Computed values

When hexagonal caesium nickel fluoride is calculated with PBE, the E_f is -2.17 eV/atom.

When MoTcCl₇ (#14) is calculated with r2SCAN+U+rVV10, the E_f is -1.08 eV/atom.

We ran r²SCAN on Ca₃Pt₂ (#148) and found that its E_f is -0.91 eV/atom.

When NiB (P63/mmc) is calculated with PBE, the E_f is -0.11 eV/atom. When NiB (orthorhombic, Cmcm) is measured, the formation enthalpy is -0.24 eV/atom (298 K).

When perchlorate of potash (#88) is calculated with rev-vdW-DF2, the E_f is -0.70 eV/atom. As measured, KClO4 (Pnma) has a formation enthalpy of -433 kJ/mol (298 K).

When Pb2GaF7 (I-42d) is calculated with PBE, the E_f is -2.36 eV/atom.

When Tl₂InCrF₆ (#225) is calculated with r2SCAN+U, the E_f is -2.37 eV/atom.

When chromium(III) oxyhydroxide (#19) is calculated with r2SCAN+U+rVV10, the E_f is -1.93 eV/atom. As measured, Cr2O3(H2O) (phase not stated) has a formation enthalpy of -360 kcal/mol (298 K).

When Ca₂Pr₇Cu₂Bi₉ (#147) is calculated with PBE, the E_f is -0.82 eV/atom.

When LuO(OH) (P63mc) is calculated with r2SCAN+D4, the E_f is -2.69 eV/atom.

When K₄NaAl₅Te₁₀ (#82) is calculated with HSEsol, the E_f is -0.86 eV/atom.

We ran r2SCAN+rVV10 on GdNiZnGa₃ (#63) and found that its E_f is -0.55 eV/atom.

When RbKSn₂Bi₂ (#156) is calculated with HSE06, the E_f is -0.30 eV/atom.

When Rb₃As₇ (#9) is calculated with r2SCAN+rVV10, the E_f is -0.44 eV/atom.

We ran PBE on lanthanum(II) bromide (#139) and found that its E_f is -1.81 eV/atom.

We ran PBE on TaSCl (R3m) and found that its E_f is -1.15 eV/atom.